Calculated properties

DFT (PBEsol) predicts that a freestanding sheet of Br$_2$HfP$_2$Zr (lattice parameters set to HfZrP$_2$Cl$_2$ values) has a calculated smallest direct gap of 1.948 eV. DFT-LDA predicts that Sn2GeSi7 (space group Imm2) has a formation energy of 0.10 eV/atom. DFT (PBEsol) predicts that Ba2CeMoO6 (space group P4/mmm) (remark: doubtful) has a spin polarisation near the Fermi level of 40.38 % and a largest spin moment on one atom of 0.937 μB. DFT (PBE) predicts that a freestanding sheet of ordered W$_{0.5}$Mo$_{0.5}$Se$_3$ has a work function of 4.83 eV. DFT (PBEsol) predicts that TiVO4 (space group Pc) (-1.5% biaxial strain in the (010) plane) has a lattice constant a of 5.333 Å, a lattice constant b of 4.640 Å, a lattice constant c of 5.318 Å, a density of 4.539 g/cm³, a mean distance to the nearest neighbour of 1.870 Å and a shortest distance from Ti to its first shell of neighbours of 1.884 Å. MACE-MPA-0 (machine-learned potential) gives In$_2$GaAlO$_4$ (space group P$\bar{3}$1m, trigonal) a bulk modulus of 129 GPa. SevenNet-0 (machine-learned potential) gives B$_4$ThW (space group Cmmm, orthorhombic) a volume of 11.4 Å³/atom. DFT (PBE) predicts that indium monoiodide (space group Cmcm, orthorhombic) has a shear modulus (Hill average) of 6.79 GPa and a Young's modulus (Hill average) of 16.87 GPa. PET-OMat-S (machine-learned potential) gives CoO$_6$Pr$_2$Ti (space group Fm$\bar{3}$m, cubic) a volume of 12.0 Å³/atom. DFT (PBEsol) predicts that Cr$_3$N$_8$Nb$_2$Ti$_3$ (space group Pm, monoclinic) (biaxially strained by +2.4% in the (010) plane) has a volume of 9.6 Å³/atom. DFT (PBE) gives PbTe$_2$Zn (space group P6$_3$mc, hexagonal) (lattice parameters set to CdZnTe$_2$ values) a calculated band gap of 0.20 eV. SevenNet-l3i5 (machine-learned potential) predicts that Mg$_4$SrZr (space group P$\bar{6}$m2, hexagonal) has a bulk modulus of 36 GPa.